DFT results

formula, space group, theory, result
tetragonal TiVIn₂, "P4/mmm, #123", r2SCAN, magnetic moment 0.00 μB/atom
rhombohedral Sc₂TiVO₆, "R3, #146", HSE06, calculated band gap 1.92 eV